Task: estimate the HSE06 result for monoclinic Sr2Sn4Te5S in C2/m.
Answer: formation energy -0.8 eV/atom

Q: What does LDA give for cubic MgCo2In in Fm-3m?
A: The formation energy is 0.0 eV/atom.

Q: What does SevenNet-l3i5 (machine-learned potential) give for orthorhombic BaCa2S3 in Immm?
A: The formation energy is -2.0 eV/atom.

Task: estimate the r²SCAN+rVV10 result for trigonal HfPt2SSe5 in P3m1.
Answer: formation energy -0.8 eV/atom